Q: What does mBEEF give for the (100) surface of NaZnAsO4 (I-4) (film thickness 12.8 Å)?
A: The ionization energy is 7.4 eV.